| Compound | Symmetry | Theory | Volume [Å³/atom] |
|---|---|---|---|
| ScTiIr2 | P4/mmm | DFT (r2SCAN) | 15.8 |
| Zr5Si3Bi | P6_3/mcm | DFT (r2SCAN) | 19.9 |